Hf on Al's site next to interstitial H in alpha-Al2O3 (R-3c) (charge -1, spin 1/2, about C1 symmetry, nucleus: H with 1 Al at 1.69 Å and 1 Hf at 1.76 Å, part of the defect, 1.76 Å from the atom with the most spin) was studied in HSE06, where its ¹H HFC A_xx (principal value of smallest magnitude) equals -7.36 MHz, its middle principal ¹H HFC value by magnitude equals -22.8 MHz and its strongest principal component of the ¹H hyperfine interaction equals -33.4 MHz.
Within HSE06, zirconium replacing hafnium paired with interstitial hydrogen (Zr_Hf–Hᵢ) in monoclinic HfO₂ (P2₁/c) (charge 0, spin 1/2, about C1 symmetry, nucleus: H with 1 O at 0.98 Å and 1 Zr at 2.34 Å, part of the defect, 2.34 Å from the atom with the most spin) (remark: this charge is never the stable one) is found to have a ¹H HFC A_xx (principal value of smallest magnitude) of 4.15 MHz, a middle principal ¹H HFC value by magnitude of 5.26 MHz and a strongest principal component of the ¹H hyperfine interaction of 14.9 MHz.